Q: What does r²SCAN give for Y3Ru4Sb [R-3m]?
A: The mean atomic volume is 18.6 Å³/atom.

Task: estimate the r²SCAN result for Zr3Ir2Cu [P4/mmm].
Answer: mean atomic volume 17.7 Å³/atom

Q: What does GGA-PBEsol give for YSc2Si4 [Immm]?
A: The mean atomic volume is 17.9 Å³/atom.

Q: What does GGA-PBEsol give for Cd4PbTe5 [R-3m] (P = 4.5 GPa)?
A: The mean atomic volume is 26.2 Å³/atom.